Computed values

## trigonal ScInN2 [P-3m1]
GGA-PBE results
remark: doubtful
mean high-frequency relative permittivity: 10.28
directionally averaged long-wavelength refractive index: 3.206

## Cu2InAlO4 [P-3m1]
SevenNet-0+D3(BJ) (machine-learned potential) results
elastic tensor component C44: 13.74 GPa

## nitratine (NaNO3) [R-3c], -1% biaxial strain in the (0001) plane
PBE+D3 results
wavenumber of the lowest-lying optical phonon at the Brillouin zone centre (negative if imaginary): 49.57 cm⁻¹

## Au2CuSn3 [P-3m1], +1% uniaxial strain along [1-100]
PET-OMat-S (machine-learned potential) results
strain energy Es: 0.422 meV atom⁻¹
axial stress under uniaxial loading (tensile positive): 0.612 GPa